Calculated properties

At the r2SCAN+rVV10 level, VLaS4 in #2 shows a ΔH_f of -1.55 eV atom⁻¹.
According to PBEsol+DMFT at 600 K, paramagnetic, Ir2CoO4 in #227 (double counting: following, bands: pbesol, kelvin: 600) has a DMFT band gap in the paramagnetic phase of 1.5 eV, a DMFT long-time local moment along one axis in the paramagnetic state, maximum over sites of 2.88 Bohr magnetons and a largest DMFT instantaneous local moment m_inst along the spin quantisation axis of 2.91 Bohr magnetons.